{"compound": "PbSc4Te7", "space_group": "P-3m1", "method": "r2SCAN", "remark": "doubtful: it includes the strain energy of another functional's geometry", "E_form [eV per atom]": -1.23}